In$_5$AuSc (P4/mmm), Hg substitutional on In (11-fold site), site fraction 1/20 | HSE06 (remark: doubtful) | substitution energy -0.2 eV
4H-SiC (P63mc), Be substituting for Si (site 1 of 2), 1 in 36 | r²SCAN (remark: doubtful) | substitution energy 3.9 eV
SnCu$_2$Au$_2$Sb (I4mm) | r²SCAN+SOC | density of states within about 0.4 eV of the Fermi level 0.317 states/eV per atom
Al$_6$Ga$_2$Co (P31m), neutral antisite Al on the Ga sublattice, 54-atom simulation cell, with respect to the elemental phases | vdW-DF2 | defect formation energy -0.1 eV
CuNpPO (P4/nmm), neutral antisite Cu on the P sublattice, 32-atom simulation cell | GGA-PBEsol | mean outward shift of the defect site's first shell of neighbours 0.067 Å | largest shift of a host atom 0.069 Å
ordered W$_{0.2}$Mo$_{0.8}$S$_2$ (Cm), freestanding sheet, 2-layer stack | rVV10 (remark: doubtful) | electron affinity 4.5 eV
tetragonal IrV, Ga substitutional on Ir, doped with 12.5% gallium | r²SCAN+SOC | density of states within about 0.4 eV of the Fermi level 0.881 states/eV per atom
neptunium disilicide (NpSi$_2$) (C2/c), Nb substitutional on Np, site fraction 1/8 | GGA-PBEsol | density of states within about 0.4 eV of the Fermi level 1.613 states/eV per atom | spin polarisation near the Fermi level 8.99 % | net spin moment of the cell 3.885 μB | largest spin moment on one atom 3.296 μB
AlTa$_4$C$_3$ (P6$_3$/mmc), Ge substitutional on C (site 1 of 2), doped with 16.7% germanium | LDA | density of states within about 0.4 eV of the Fermi level 0.430 states/eV per atom
YMgGe (001) surface (I4/mmm), t$_{film}$ = 22.7 Å | r²SCAN | mean distance to the nearest neighbour 2.954 Å | distance between the film's outermost nuclei 20.29 Å | shortest distance between two atoms 2.928 Å
BaTi4O6 (P4/mmm), neutral O vacancy (6-fold site), 33-atom cell | HSE12s | density of states within about 0.4 eV of the Fermi level 0.339 states/eV per atom
SnCdAsSb (010) surface (Cc), t$_{film}$ = 13.4 Å | HSEsol | ionization potential 5.1 eV
SrAlGaS4 (I222) | GGA-PBEsol | energy of formation -1.3 eV per atom
RhTeS$_2$ (R$\bar{3}$m) | GGA-PBEsol | volume 21 Å³ per atom
Pd$_3$Na$_2$O$_4$ (Immm), neutral Na vacancy, 36-atom simulation cell | HSE06 (remark: doubtful) | calculated widest gap near the Fermi level 1.885 eV | net spin moment of the cell 0.000 μB | largest spin moment on one atom 0.000 μB
Al$_5$Co$_6$Ta (Cmmm) | GGA-PBEsol | energy of formation -0.6 eV per atom